{"compound": "reaction Rh(Me-amd)(CO)2* → Rh(CO)2* + Me-amd* on Rh(111) precovered with 11.4 Al per nm²", "system": "1.57 nm² cell, Me-amd: N,N'-dimethylacetamidinate", "method": "harmonic transition-state theory on rev-vdW-DF2", "remark": "this method missed its lab check on clean surfaces' barriers; the layer has a lower arrangement that the search missed; the surface itself rearranges; the search may have missed a lower arrangement of the layer; no saddle, as the path falls straight to the products; may be too fast, as any rise to the separated fragments isn't counted", "log10 of the reaction probability per incident gas molecule at 300 °C": 0.0}
{"compound": "reaction Ru(cymene)(tmm)* → Ru(CH2C(CH)CH2)(cymene)* + H* on Ru(0001) precovered with 7.5 NH per nm²", "system": "1.59 nm² cell, cymene: p-cymene, tmm: trimethylenemethane", "method": "harmonic transition-state theory on optB88-vdW//rev-vdW-DF2", "remark": "the same calculation in rev-vdW-DF2 missed its lab check on clean surfaces' barriers; the layer has a lower arrangement that the search missed; any barrier to entering the layer is left out; may be too fast, as any rise to the separated fragments isn't counted", "decadic logarithm of the reactive sticking coefficient at 300 °C in the absence of blocking by the layer": -2.9}
{"compound": "the reaction Mo(C6H6)2* → Mo(C6H6)* + C6H6* on Mo(321) precovered with 10.8 O per nm²", "system": "1.67 nm² cell", "method": "harmonic transition-state theory on optB88-vdW//rev-vdW-DF2", "remark": "the same calculation in rev-vdW-DF2 missed its lab check on clean surfaces' barriers; the barrier may be far too high, as the top wasn't joined to the reactant; no saddle, as the path falls straight to the products; may be too fast, as any rise to the separated fragments isn't counted", "decadic logarithm of the reactive sticking coefficient at 300 °C in the absence of blocking by the layer": -9.5}